| crystal | space group | system | functional | result |
|---|---|---|---|---|
| NiB | Cmcm | (001) surface, 5.9 Å film | PBEsol | surface energy 2.83 J/m² |
| delta-titanium nitride | - | B_{N}, on 1 of 16 sublattice sites | PBEsol | density of states within about 0.4 eV of the Fermi level 0.392 states/eV per atom |
| Si5Sn3 | P-43m | - | PET-OMat-S (machine-learned potential) | energy of formation 0.15 eV per atom |
| Ba5CaN2Sb2 | I4/mmm | - | MACE-MPA-0+D3(BJ) (machine-learned potential) | elastic Debye temperature 225.4 K |